DFT results

Task: estimate the PBEsol result for monoclinic CoFePdNi (P2/m).
Answer: calculated band gap 0.00 eV

Q: What does GW (G0W0@HSE06) give for cubic Xe (Im-3m) (at 0.5 GPa)?
A: The calculated band gap is 9.63 eV.
Measurements on Xe (solid, Fm-3m) at ambient pressure find a band gap of 9.28 eV (exciton absorption spectrum).

Q: What does vdW-DF-cx give for C2H12F6N6Ti (C2/m) (at 8 GPa)?
A: The calculated band gap is 2.68 eV.

Task: estimate the LDA result for trigonal CsMgIrCl6 (P312).
Answer: calculated band gap 2.14 eV

Task: estimate the optB88-vdW result for Ag4CdHgSn2S4Se4 (P1) (at 3 GPa) (remark: doubtful: the gap is so narrow that the bands may be crossed or inverted).
Answer: calculated band gap 0.06 eV

Task: estimate the HSE06 result for GaAl2Sb3 (P3m1).
Answer: calculated band gap 1.32 eV

Q: What does r2SCAN give for rhombohedral SrCaS2O8 (R-3) (-1.6% [0001] uniaxial strain)?
A: The calculated band gap is 7.01 eV.

Task: estimate the PBEsol result for CsRbNa2Cd2O4 (C2) (+1.2% biaxial strain in the (001) plane).
Answer: calculated band gap 1.29 eV

Task: estimate the HSE06 result for orthorhombic Ga4AlInN6 (Cmmm) (uniaxial ε_[001] = +1.6%, ε_⊥ = 0).
Answer: calculated band gap 1.33 eV

Q: What does AM05 give for MnP-type MoAs (+1.5% [010] uniaxial strain)?
A: The calculated band gap is 0.00 eV.

Task: estimate the DD-RSH-CAM result for lithium niobate-type MgTiO3 (+2.25% [1-100] uniaxial strain).
Answer: calculated band gap 6.61 eV
As measured, unstrained MgTiO3 (geikielite, R-3) has a band gap of 3.7 eV.

Task: estimate the HSE06+D3(BJ) result for orthorhombic TiBrI2 (Ama2) (+2% [010] uniaxial strain) (remark: doubtful).
Answer: calculated band gap 0.81 eV

Q: What does evGW0@PBEsol give for hexagonal WO3 (P6/mmm) (+2.25% shear strain between [1-100] and [0001])?
A: The calculated band gap is 1.53 eV.
In experiments on WO3 (hexagonal, P6/mmm), the optical gap is 3.17 eV (nanostructure, hydrothermal nanosheet film grown with 20% ethanol, UV-Vis Tauc plot).

Q: What does HSE06@PBE give for orthorhombic BaSe2Mo2O11 (Cmc21) (+2.25% biaxial strain in (010), no Poisson relaxation)?
A: The calculated band gap is 4.21 eV.

Q: What does HSE06 give for rhombohedral Ca3SO6 (R-3)?
A: The calculated band gap is 6.18 eV.

Task: estimate the LDA result for monoclinic C2H8IN (C2/m) (at 4.5 GPa).
Answer: calculated band gap 4.41 eV

Task: estimate the LDA result for orthorhombic Hf3NbCN3 (Amm2) (ε_biax = -1.5% in the (001) plane).
Answer: calculated band gap 0.00 eV

Q: What does HSE06 give for Rb6O2ClBr (Cmmm)?
A: The calculated band gap is 1.76 eV.

Q: What does PBEsol give for IrNi3Ag6Al2 (P3m1) (on the lattice of IrNi3Cu6Al2)?
A: The calculated band gap is 0.00 eV.

Q: What does DD-r2SCANH give for triclinic C2H6N10O2 (P-1)?
A: The calculated band gap is 6.47 eV.

Task: estimate the vdW-DF-C09 result for trigonal Sn2Cd2SeTe3 (P3m1).
Answer: calculated band gap 0.00 eV

Task: estimate the LDA result for HfSe3 (P21/m) (-1% uniaxial strain along [100]).
Answer: calculated band gap 0.25 eV
Experiment gives unstrained HfSe3 (ZrSe3 type, P21/m) an optical gap of 1.02 eV (diffuse reflectance spectroscopy).

Q: What does PBEsol give for orthorhombic V5Ir (Cmmm) (+3% biaxial strain in (100), no Poisson relaxation)?
A: The calculated band gap is 0.00 eV.

Task: estimate the PBEsol result for Eu3SnZnTe5 (R3m) (+3% biaxial strain in the (0001) plane).
Answer: calculated band gap 0.00 eV

Q: What does r2SCAN give for Sc6GaSi (P-6m2)?
A: The calculated band gap is 0.00 eV.

Q: What does r2SCAN give for hexagonal Nb2Ti3N5 (P-6m2) (in the Nb2Mo3N5 lattice)?
A: The calculated band gap is 0.00 eV.

Task: estimate the r2SCAN result for orthorhombic Ag5Al6 (Immm) (at 1.5 GPa).
Answer: calculated band gap 0.00 eV

Task: estimate the M06-SX result for tetragonal HfRu5Al4 (P4/mmm) (at 5 GPa).
Answer: calculated band gap 0.00 eV

Task: estimate the HSE06 result for tetragonal IrNi3Cu4 (I4/mmm) (at 15 GPa).
Answer: calculated band gap 0.00 eV

Task: estimate the LDA result for orthorhombic B4AlP3Sb2 (Imm2).
Answer: calculated band gap 0.00 eV

Q: What does SCAN0 give for tetragonal CsRb2ReO4 (I-42m)?
A: The calculated band gap is 3.88 eV.

Q: What does rMS-RPBEl give for triclinic Cs2AlInC4O12 (P-1) (in the Cs2AlGaC4O12 lattice)?
A: The calculated band gap is 4.19 eV.